Computed values

- LaAg5 (F-43m): AM05 (remark: doubtful: it includes the strain energy of another functional's geometry) formation energy per atom -0.2 eV per atom
- Ba2IrScO6 (Fm-3m): LDA (remark: doubtful) formation energy per atom -2.8 eV per atom
- Fe7Ni (I4/mmm): RPA@PBEsol (remark: doubtful: it includes the strain energy of another functional's geometry) formation energy per atom 0.0 eV per atom
- CsTlZn2P2 (P-3m1): HSE06 formation energy per atom -0.3 eV per atom
- BaTeSe2 (P4mm): r²SCAN formation energy per atom -1.2 eV per atom
- Ta4ReTe10 (Cm): PBEsol (remark: doubtful: it includes the strain energy of another functional's geometry) formation energy per atom -0.3 eV per atom
- Mg2Al2S2Se3 (P-3m1): HSE06+D3(BJ) (remark: doubtful: it includes the strain energy of another functional's geometry) formation energy per atom -1.3 eV per atom
- In3Te4 (C2/m): r²SCAN (remark: doubtful: it includes the strain energy of another functional's geometry) formation energy per atom -0.4 eV per atom
- NbW2MoTe8 (P3m1): HSE06 (remark: doubtful: it includes the strain energy of another functional's geometry) formation energy per atom -0.3 eV per atom
- NbMoSi2C4 (P3m1), P3m1 ordered phase, 10% dissimilar pairs: PBEsol formation energy per atom 0.1 eV per atom
- YPdCd (P-62m): TM (remark: doubtful: it includes the strain energy of another functional's geometry) formation energy per atom -0.6 eV per atom
- TiTcNiAl (F-43m): RPA@r2SCAN formation energy per atom -0.5 eV per atom